First-principles data

Crystal	System	Functional	Remark	Result
*HCHO → *HCO + *H over Mo(321)	-	harmonic transition-state theory on optB88-vdW//rev-vdW-DF2	the same calculation in rev-vdW-DF2 missed its lab check on barriers	log10 kf(200 °C) in s⁻¹ 8.8; log10 kf(300 °C) in s⁻¹ 9.6; log10 kf(400 °C) in s⁻¹ 10.1; log10 of the site-normalized backward rate constant in s⁻¹ at unit coverages, 300 °C 5.0; log10 of the fraction of gas-phase collisions with the surface that lead to reaction at 300 °C 0.0
the reaction SiF3I* → SiF2I* + F* on Si-terminated PtSi(011) (axes b < a < c)	-	harmonic transition-state theory on optB88-vdW//rev-vdW-DF2	the same calculation in rev-vdW-DF2 missed its lab check on barriers; further bonds break past the saddle	log10 kf(200 °C) in s⁻¹ 4.5; log10 kf(300 °C) in s⁻¹ 5.9; log10 kf(400 °C) in s⁻¹ 7.0; log10 of the site-normalized backward rate constant in s⁻¹ at unit coverages, 300 °C -3.9; log10 of the fraction of gas-phase collisions with the surface that lead to reaction at 300 °C -6.7
Ti(CH₃)Cl* dissociation to TiCl* + CH₃* on Al₃Ti(110)-Al	-	harmonic transition-state theory on rev-vdW-DF2	this method missed its lab check on barriers	log10 kf(200 °C) in s⁻¹ 4.0; log10 kf(300 °C) in s⁻¹ 5.8; log10 kf(400 °C) in s⁻¹ 6.9; log10 of the site-normalized backward rate constant in s⁻¹ at unit coverages, 300 °C 9.2
the reaction CHCCCH2CHC* → CHCCCHCHC* + H* on Rh(211)	-	harmonic transition-state theory on r2SCAN+rVV10//rev-vdW-DF2	the same calculation in rev-vdW-DF2 missed its lab check on barriers; the slab's lower magnetic state isn't used	log10 kf(200 °C) in s⁻¹ 4.3; log10 kf(300 °C) in s⁻¹ 5.8; log10 kf(400 °C) in s⁻¹ 7.0; log10 of the site-normalized backward rate constant in s⁻¹ at unit coverages, 300 °C 2.7
the reaction cyclo[C(CHCH2)CHCHCHCH]* + O* → cyclo[C(CHCH)CHCHCHCH]* + OH* on Co(0001)	-	harmonic transition-state theory on rev-vdW-DF2	this method missed its lab check on barriers	lg(kf/s⁻¹) at 200 °C, site-normalised, unit coverages 2.8; lg(kf/s⁻¹) at 300 °C, site-normalised, unit coverages 4.6; lg(kf/s⁻¹) at 400 °C, site-normalised, unit coverages 5.9; log10 of the site-normalized backward rate constant in s⁻¹ at unit coverages, 300 °C 6.6
reaction Rh(acac)(CO)2* + H* → Rh(CO)2* + Hacac* on Si-terminated MnP-type RhSi(011) (axes b < a < c)	Hacac: acetylacetone (enol), acac: acetylacetonate	harmonic transition-state theory on r2SCAN+rVV10//rev-vdW-DF2	the same calculation in rev-vdW-DF2 missed its lab check on barriers; only an estimate, as no saddle converged	lg(kf/s⁻¹) at 200 °C, site-normalised, unit coverages 5.8; lg(kf/s⁻¹) at 300 °C, site-normalised, unit coverages 7.1; lg(kf/s⁻¹) at 400 °C, site-normalised, unit coverages 8.1; log10 of the site-normalized backward rate constant in s⁻¹ at unit coverages, 300 °C 4.8
SiCl₂CH₃(a) → SiClCH₃(a) + Cl(a) on the Si-terminated (111) face of CoSi₂	-	harmonic transition-state theory on optB88-vdW//rev-vdW-DF2	the same calculation in rev-vdW-DF2 missed its lab check on barriers	log10 kf(200 °C) in s⁻¹ 9.8; log10 kf(300 °C) in s⁻¹ 10.2; log10 kf(400 °C) in s⁻¹ 10.6; log10 of the site-normalized backward rate constant in s⁻¹ at unit coverages, 300 °C 11.1
the reaction Ru(tmm)(CO)3* → Ru(CO)3* + tmm* on Ru(10-15)	tmm: trimethylenemethane	harmonic transition-state theory on optB88-vdW//rev-vdW-DF2	the same calculation in rev-vdW-DF2 missed its lab check on barriers; an earlier saddle may be higher; it probably has a faster way to split; no saddle was found on the path	log10 kf(200 °C) in s⁻¹ 11.3; log10 kf(300 °C) in s⁻¹ 11.8; log10 kf(400 °C) in s⁻¹ 12.2; log10 of the site-normalized backward rate constant in s⁻¹ at unit coverages, 300 °C 3.5; log10 of the fraction of gas-phase collisions with the surface that lead to reaction at 300 °C 0.0